trigonal ordered Mg0.5Zn0.5Se in P3m1 | LDA+SOC | reciprocal of the direction-averaged inverse hole effective mass 0.315 m₀